| Compound | Space group | Case | Functional | Remark | Substitutional energy [eV] |
|---|---|---|---|---|---|
| blue gold (AuIn2) | - | Ag substituting for In (Ag_In), on 1 of 16 sublattice sites | r²SCAN | doubtful | 0.51 |
| YTaGe | #129 | Sb substituting for Ge (Sb_Ge), on 1 of 8 sublattice sites | r²SCAN | - | 0.10 |